{"formula": "monoclinic SrZn3O4", "sg": "Cm, monoclinic", "xc": "r²SCAN", "density [g/cm³]": 5.32, "energy above competing phases [meV/atom]": 113, "cohesive energy [eV/atom]": 4.06}